Calculated properties

Q: What does r2SCAN+rVV10 give for Cs₂BaSnTe₄ (cesium barium tin telluride) [No. 82]?
A: The mass density is 4.29 g/cm3 and the crystal binding energy relative to isolated atoms is 3.20 eV/atom.

Q: What does r2SCAN give for TiFeCo₄Sn₂ intermetallic [No. 123]?
A: The mass density is 8.82 g/cm3, the formation energy ΔEcp relative to the most competing phases is 42 meV per atom, the crystal binding energy relative to isolated atoms is 4.55 eV/atom and the DOS(EF) is 0.14 per eV per atom.

Q: What does r2SCAN give for TcO(SeO₃)·H₂O [No. 4]?
A: The mass density is 4.13 g/cm3, the formation energy ΔEcp relative to the most competing phases is 77 meV per atom and the crystal binding energy relative to isolated atoms is 4.16 eV/atom.

Q: What does r2SCAN give for beta-BeLi₂SiO₄?
A: The mass density is 2.72 g/cm3, the formation energy ΔEcp relative to the most competing phases is -36 meV per atom and the crystal binding energy relative to isolated atoms is 5.70 eV/atom.
Experimentally, it has a density of 2.688 g/cm³ (liberite).

Q: What does PBE give for HoAu₄ intermetallic [No. 11]?
A: The mass density is 16.22 g/cm3 and the DOS(EF) is 0.33 per eV per atom.

Task: estimate the r2SCAN result for Sc₂Rh₉Zn₉ intermetallic [No. 12].
Answer: mass density 9.57 g/cm3, formation energy ΔEcp relative to the most competing phases 1 meV per atom, crystal binding energy relative to isolated atoms 4.10 eV/atom and DOS(EF) 0.34 per eV per atom

Task: estimate the r2SCAN result for K2Al2Sb2O7 [P-3m1].
Answer: mass density 3.64 g/cm3, formation energy ΔEcp relative to the most competing phases -44 meV per atom and crystal binding energy relative to isolated atoms 4.94 eV/atom

Task: estimate the r2SCAN result for RbBiCd₂Se₄ (rubidium bismuth cadmium selenide) [No. 164].
Answer: mass density 5.65 g/cm3, formation energy ΔEcp relative to the most competing phases 31 meV per atom and crystal binding energy relative to isolated atoms 2.71 eV/atom